First-principles data

crystal, space group, case, functional, result
Pt5CuP, P4/mmm, "neutral Cu-on-Pt antisite (11-fold site), 28-atom cell, from the pure elements", GGA-PBEsol, ΔEf 0.05 eV
Sr3MgPd3, "Cmcm, #63", -, r²SCAN, cell volume per atom 26.2 Å^3/atom
SrPdGa4, "Cmcm, #63", -, r²SCAN, N(E) within ~0.4 eV of EF 0.331 states/eV per atom; GH 34.53 GPa; modulus of elasticity (Hill average) 88.07 GPa; polycrystalline Poisson's ratio ν (Hill average) 0.276; polycrystalline longitudinal sound velocity 4.084 km s⁻¹; transverse sound velocity vt of the polycrystalline aggregate 2.273 km s⁻¹
Y3Pd3ZnCd2, "Amm2, #38", -, r²SCAN, formation energy per atom -0.75 eV/atom